First-principles data

r2SCAN+rVV10 gives a top Zr atom (originally bonded to 6 F) carrying 1 NMe2 (the surface has 1 F fewer) on β-ZrF4 (100) surface (1.54 nm^2 surface supercell) a Bader charge of the Zr atom of 2.70 e, a Q_Bader(ligands, total) of -0.33 e, a displacement of the Zr atom toward the vacuum of 0.04 Å, a shortest surface bond of the Zr atom of 2.06 Å and a residual coordination number of the Zr atom to the surface of 5.

r2SCAN+rVV10 gives a top Zr atom (originally bonded to already come out onto the surface, 6.4 Å from its site, and has 6 F) carrying 2 OCH3 (the surface has 2 F fewer) on fluorinated monoclinic ZrO2(-111), with 18.0 F per nm² (in a rebuilt form of the surface, 1.33 nm² cell) (remark: includes a rearrangement of the surface; the surface has many rebuilt forms, and lower ones may exist; the surface is metastable, as it has a lower form) a Bader charge of the Zr atom of 2.78 e, a Q_Bader(ligands, total) of -1.18 e, a displacement of the Zr atom toward the vacuum of -2.73 Å, a shortest surface bond of the Zr atom of 2.04 Å and a residual coordination number of the Zr atom to the surface of 5.

r2SCAN+rVV10 predicts that a top Zr atom (originally bonded to 6 F) carrying 2 acac (the surface has 2 F fewer) on β-ZrF4 (-111) surface (1.80 nm^2 surface supercell) has a Bader charge of the Zr atom of 2.78 e, a Q_Bader(ligands, total) of -1.08 e, a displacement of the Zr atom toward the vacuum of 1.28 Å, a shortest surface bond of the Zr atom of 2.11 Å and a residual coordination number of the Zr atom to the surface of 3.